Compound, Symmetry, Case, Method, Remark, Result
an extra Ga atom in amorphous SiOₓ with x = 1.75, -, "charge +3, mean over cells' lowest sites", r2SCAN, this method missed its lab check; the glass is a bond-switching model, NN distance around Ga 2.45 Å
InP, F-43m, "Ga on In's site at the P core of the 90° Shockley partial, Burgers vector 1/6⟨112⟩, line along ⟨110⟩, glide plane (111), core structure: glide set, with the double-period reconstruction, one defect per 16.7 Å of line", r2SCAN, -, "d_NN(Ga), bulk, q = 0 2.40 Å; q_Löwdin(Ga), bulk, defect charge 0 0.15 e; bulk defect relaxation volume (q = 0) -12.1 Å³"